## Ge(110) covered with hydrogen except at the reacting site, band of the Si-H stretch of SiH2 bonded to Ge and Si (2 modes per cell) at the reacting site after the step Si2H6(g) → Si2H5* + H* (at two bonded surface atoms (bare Ge and bare Ge)), 1.4 nm² surface cell
r²SCAN+rVV10 results
remark: the product may have lower forms
harmonic wave number of the lowest-energy mode in the band: 2162 cm⁻¹
harmonic vibrational frequency of the band's highest mode: 2185 cm⁻¹

## SiO2 (amorphous, surface OH: 4.1 nm⁻²), band of the antisymmetric C-H stretch of CH3 bonded to O (4 modes per cell) at the reacting site after the step O-H* + SiPh(OMe)3 → O-SiPh(OMe)2* + MeOH, 1.5 nm² surface cell
r²SCAN+rVV10 results
remark: such values missed their lab check in r2SCAN+rVV10; one small patch, and a learned potential made the glass; the product may have lower forms
harmonic wave number of the lowest-energy mode in the band: 3063 cm⁻¹
harmonic vibrational frequency of the band's highest mode: 3128 cm⁻¹
harmonic wavenumber for polarization perpendicular to the surface: 3102 cm⁻¹
harmonic vibrational frequency (E ∥ surface): 3086 cm⁻¹